First-principles data

Within DFT (r2SCAN), a neutral platinum vacancy (V_{Pt}) (site 4 of 4) in triclinic Pt₈PdAl₂ (No. 2) (supercell of 33 atoms) is found to have a mean outward shift of the defect site's first shell of neighbours of -0.045 Å and a largest shift of a host atom of 0.104 Å. Neutral antisite silver on the copper sublattice (Ag_{Cu}) in tetragonal Pd₃AgCu₂ (No. 123) (supercell of 24 atoms) was studied in r²SCAN+SOC, where its density of states within about 0.4 eV of the Fermi level equals 0.895 states/eV per atom. Within DFT-PBEsol, an aluminum-for-nickel substitution (Al_{Ni}) (6-fold site) in hexagonal ScNi₅ (No. 191) (with 3.33% aluminum) (remark: doubtful) is found to have a net spin moment of the cell of 3.95 μB. Within DFT-PBEsol, rhombohedral FeCo₂Ni₂ (No. 166) is found to have a volume of 10.5 Å³/atom. cubic Na₄Cd₄As₃P (No. 215) was studied in hybrid DFT (HSE06), where its volume equals 23.0 Å³/atom. Within DFT (LDA), a slab cut parallel to the (0001) plane of Co₃Pd (thickness ~8 Å, Cu replacing the outermost Pd atoms) is found to have a density of states within about 0.2 eV of the Fermi level of 0.879 states/eV per atom, a spin polarisation near the Fermi level of -60.23 % and a largest spin moment on one atom of 1.725 μB. Within HSE12s, orthorhombic Nb₃VSe₈ (No. 44) is found to have a magnetic moment of 0.33 μB/atom. Within hybrid DFT (HSE06), the (11-20) surface plane of rhombohedral Sc₂BiS (No. 166) (thickness t = 5.7 Å) is found to have a work function of 3.77 eV. Within DFT-PBEsol, a neutral Fe-on-Co antisite in Fe3Co2 (I4/mmm) (25-atom cell, Fe-rich) is found to have a formation energy of -0.06 eV. Neutral antisite carbon on the silicon sublattice (C_{Si}) (site 1 of 3) in rhombohedral TiSi₅C₆ (No. 146) (supercell of 48 atoms) was studied in MN15, where its calculated widest gap near the Fermi level equals 4.252 eV and its calculated gap between filled and empty levels equals 4.252 eV. Within hybrid DFT (HSE06), Ca4LaSe5 (I4/mmm) is found to have a density of states within about 0.4 eV of the Fermi level of 0.148 states/eV per atom. Within DFT (LDA), a neutral lanthanum vacancy (V_{La}) in tetragonal La₂Pd₃RuGe₄ (No. 115) (supercell of 30 atoms) is found to have a density of states within about 0.4 eV of the Fermi level of 0.506 states/eV per atom.